[ωB97M-V//ωB97X-D3(BJ)] gaseous GaMe(NCO), name: (isocyanato)(methyl)gallium: weight of Ga-centered 4s orbitals in the relaxed anion's excess-electron orbital = 33 %, weight of Ga-centered 4p orbitals in the relaxed anion's excess-electron orbital = 28 %, weight of C-centered 2p orbitals in the relaxed anion's excess-electron orbital = 22 %, residual weight of the relaxed anion's extra-electron orbital after projecting out the occupied free-atom shells = 6 %, RMS radius of the excess-electron orbital in the relaxed anion = 2.1 Å
[ωB97M-V//ωB97X-D3(BJ)] gaseous GaF(OH)2, name: fluorodihydroxogallium: weight of Ga-centered 4s orbitals in the relaxed anion's excess-electron orbital = 38 %, weight of Ga-centered 4p orbitals in the relaxed anion's excess-electron orbital = 24 %, weight of O-centered 2p orbitals in the relaxed anion's excess-electron orbital = 17 %, weight of F-centered 2p orbitals in the relaxed anion's excess-electron orbital = 6 %, residual weight of the relaxed anion's extra-electron orbital after projecting out the occupied free-atom shells = 10 %, RMS radius of the excess-electron orbital in the relaxed anion = 1.9 Å
[ωB97M-V//ωB97X-D3(BJ)] gaseous GaCl(OMe), name: chloro(methoxo)gallium: weight of Ga-centered 4s orbitals in the relaxed anion's excess-electron orbital = 45 %, weight of Ga-centered 4p orbitals in the relaxed anion's excess-electron orbital = 19 %, weight of Cl-centered 3p orbitals in the relaxed anion's excess-electron orbital = 19 %, weight of O-centered 2p orbitals in the relaxed anion's excess-electron orbital = 8 %, RMS radius of the excess-electron orbital in the relaxed anion = 2.0 Å
[ωB97M-V//ωB97X-D3(BJ)] gaseous GaF2, name: gallium difluoride: weight of Ga-centered 4s orbitals in the relaxed anion's excess-electron orbital = 57 %, weight of F-centered 2p orbitals in the relaxed anion's excess-electron orbital = 24 %, weight of Ga-centered 4p orbitals in the relaxed anion's excess-electron orbital = 13 %, residual weight of the relaxed anion's extra-electron orbital after projecting out the occupied free-atom shells = 6 %, RMS radius of the excess-electron orbital in the relaxed anion = 1.8 Å